ordered Ga$_{0.4}$Al$_{0.6}$P$_{0.2}$As$_{0.8}$(11$\bar{2}$0) surface [R3m, rhombohedral], thickness t = 6.0 Å by HSE06 -> calculated minimum direct energy gap 1.065 eV